[optB86b-vdW] V4InGeN2 (P-6m2): formation energy from the elements = -0.78 eV per atom
[PBEsol] In3 P1 Te2 (I4/mmm): formation energy from the elements = -0.17 eV per atom
[PBEsol+D3(BJ)] ordered Cd0.5Hg0.25Zn0.25Se (Pmm2): formation energy from the elements = -0.39 eV per atom
[HSE06] La1 P1 S1 Y1 (R3m) (remark: doubtful: it includes the strain energy of another functional's geometry): formation energy from the elements = -2.12 eV per atom